Calculated properties

a learned potential, on a structure that the potential relaxed and DFT didn't run on Na2Hf15N18 in C2/m finished: V_MLIP (MLIP-relaxed geometry, not DFT-relaxed) = 12.49 A^3/atom, energy of formation ΔEf from a machine-learned interatomic potential at the geometry optimized with that potential rather than DFT = -1.696 eV atom⁻¹, machine-learned force field energy above the hull of competing phases (MLFF-optimised geometry, not optimised by DFT) = 82 meV atom⁻¹
a learned potential, on a structure that the potential relaxed and DFT didn't run on Cs9K3Mn2W4O24 in P-3m1 finished: V_MLIP (MLIP-relaxed geometry, not DFT-relaxed) = 20.76 A^3/atom, energy of formation ΔEf from a machine-learned interatomic potential at the geometry optimized with that potential rather than DFT = -2.151 eV atom⁻¹, machine-learned force field energy above the hull of competing phases (MLFF-optimised geometry, not optimised by DFT) = 1 meV atom⁻¹
a learned potential, on a structure that the potential relaxed and DFT didn't run on KCuSi4O9 in C2/m finished: V_MLIP (MLIP-relaxed geometry, not DFT-relaxed) = 15.32 A^3/atom, energy of formation ΔEf from a machine-learned interatomic potential at the geometry optimized with that potential rather than DFT = -2.796 eV atom⁻¹, machine-learned force field energy above the hull of competing phases (MLFF-optimised geometry, not optimised by DFT) = 46 meV atom⁻¹
a learned potential, on a structure that the potential relaxed and DFT didn't run on Ge3Ta4O16 in I-43m finished: V_MLIP (MLIP-relaxed geometry, not DFT-relaxed) = 12.12 A^3/atom, energy of formation ΔEf from a machine-learned interatomic potential at the geometry optimized with that potential rather than DFT = -2.605 eV atom⁻¹, machine-learned force field energy above the hull of competing phases (MLFF-optimised geometry, not optimised by DFT) = 59 meV atom⁻¹
a learned potential, on a structure that the potential relaxed and DFT didn't run on Na7PO6 in P212121 finished: V_MLIP (MLIP-relaxed geometry, not DFT-relaxed) = 13.16 A^3/atom, energy of formation ΔEf from a machine-learned interatomic potential at the geometry optimized with that potential rather than DFT = -1.978 eV atom⁻¹, machine-learned force field energy above the hull of competing phases (MLFF-optimised geometry, not optimised by DFT) = 46 meV atom⁻¹
a learned potential, on a structure that the potential relaxed and DFT didn't run on CaTi12O7 in Pm finished: V_MLIP (MLIP-relaxed geometry, not DFT-relaxed) = 13.18 A^3/atom, energy of formation ΔEf from a machine-learned interatomic potential at the geometry optimized with that potential rather than DFT = -2.003 eV atom⁻¹, machine-learned force field energy above the hull of competing phases (MLFF-optimised geometry, not optimised by DFT) = 86 meV atom⁻¹
a learned potential, on a structure that the potential relaxed and DFT didn't run on BeHfN2 in P3m1 finished: V_MLIP (MLIP-relaxed geometry, not DFT-relaxed) = 10.38 A^3/atom, energy of formation ΔEf from a machine-learned interatomic potential at the geometry optimized with that potential rather than DFT = -1.391 eV atom⁻¹, machine-learned force field energy above the hull of competing phases (MLFF-optimised geometry, not optimised by DFT) = 163 meV atom⁻¹
a learned potential, on a structure that the potential relaxed and DFT didn't run on Ba4CaGa2Sb in I4/mcm finished: V_MLIP (MLIP-relaxed geometry, not DFT-relaxed) = 37.73 A^3/atom, energy of formation ΔEf from a machine-learned interatomic potential at the geometry optimized with that potential rather than DFT = -0.612 eV atom⁻¹, machine-learned force field energy above the hull of competing phases (MLFF-optimised geometry, not optimised by DFT) = 20 meV atom⁻¹
a learned potential, on a structure that the potential relaxed and DFT didn't run on Li7BeO16 in Cm finished: V_MLIP (MLIP-relaxed geometry, not DFT-relaxed) = 8.59 A^3/atom, energy of formation ΔEf from a machine-learned interatomic potential at the geometry optimized with that potential rather than DFT = -1.044 eV atom⁻¹, machine-learned force field energy above the hull of competing phases (MLFF-optimised geometry, not optimised by DFT) = 197 meV atom⁻¹
a learned potential, on a structure that the potential relaxed and DFT didn't run on BaSc10Zr4N15 in I4/m finished: V_MLIP (MLIP-relaxed geometry, not DFT-relaxed) = 12.02 A^3/atom, energy of formation ΔEf from a machine-learned interatomic potential at the geometry optimized with that potential rather than DFT = -1.878 eV atom⁻¹, machine-learned force field energy above the hull of competing phases (MLFF-optimised geometry, not optimised by DFT) = 138 meV atom⁻¹
a learned potential, on a structure that the potential relaxed and DFT didn't run on Ti2BC in P-3m1 finished: V_MLIP (MLIP-relaxed geometry, not DFT-relaxed) = 10.59 A^3/atom, energy of formation ΔEf from a machine-learned interatomic potential at the geometry optimized with that potential rather than DFT = -0.862 eV atom⁻¹, machine-learned force field energy above the hull of competing phases (MLFF-optimised geometry, not optimised by DFT) = 46 meV atom⁻¹
a learned potential, on a structure that the potential relaxed and DFT didn't run on KTe2 in I4/mcm finished: V_MLIP (MLIP-relaxed geometry, not DFT-relaxed) = 35.60 A^3/atom, energy of formation ΔEf from a machine-learned interatomic potential at the geometry optimized with that potential rather than DFT = -0.615 eV atom⁻¹, machine-learned force field energy above the hull of competing phases (MLFF-optimised geometry, not optimised by DFT) = 71 meV atom⁻¹
a learned potential, on a structure that the potential relaxed and DFT didn't run on KIn3C2 in Immm finished: V_MLIP (MLIP-relaxed geometry, not DFT-relaxed) = 22.76 A^3/atom, energy of formation ΔEf from a machine-learned interatomic potential at the geometry optimized with that potential rather than DFT = -0.081 eV atom⁻¹, machine-learned force field energy above the hull of competing phases (MLFF-optimised geometry, not optimised by DFT) = 32 meV atom⁻¹
a learned potential, on a structure that the potential relaxed and DFT didn't run on Ta4GaSn2C2 in P63/mmc finished: V_MLIP (MLIP-relaxed geometry, not DFT-relaxed) = 16.44 A^3/atom, energy of formation ΔEf from a machine-learned interatomic potential at the geometry optimized with that potential rather than DFT = -0.439 eV atom⁻¹, machine-learned force field energy above the hull of competing phases (MLFF-optimised geometry, not optimised by DFT) = 78 meV atom⁻¹
a learned potential, on a structure that the potential relaxed and DFT didn't run on Na2Si4O9 in C2/m finished: V_MLIP (MLIP-relaxed geometry, not DFT-relaxed) = 13.93 A^3/atom, energy of formation ΔEf from a machine-learned interatomic potential at the geometry optimized with that potential rather than DFT = -2.959 eV atom⁻¹, machine-learned force field energy above the hull of competing phases (MLFF-optimised geometry, not optimised by DFT) = 36 meV atom⁻¹
a learned potential, on a structure that the potential relaxed and DFT didn't run on ZrNbGe in P4/nmm finished: V_MLIP (MLIP-relaxed geometry, not DFT-relaxed) = 18.38 A^3/atom, energy of formation ΔEf from a machine-learned interatomic potential at the geometry optimized with that potential rather than DFT = -0.737 eV atom⁻¹, machine-learned force field energy above the hull of competing phases (MLFF-optimised geometry, not optimised by DFT) = 11 meV atom⁻¹